Computed values

Formula  Symmetry  System  Theory  Magnetic moment per atom [μB per atom]
(1 0 0)-oriented IrBa3O7 surface  P4/mbm, #127  d_slab = 11.6 Å  DFT-LDA  0.06